Computed values

Task: estimate the r2SCAN+rVV10 result for a surface W atom (bonded to 10 W, and to S of the adsorbate; level with the adsorbate-free surface's top heavy atom; one of 2 alike) beside reacted MeSH (split into CH3S (on W) and H (on W)) on pristine W(110) (surface coverage 0.88 nm⁻²) (remark: other products may be lower).
Answer: shortest bond length W-W 2.68 Å, longest bond length W-W 3.24 Å and bond length W-S (to the adsorbate) 2.42 Å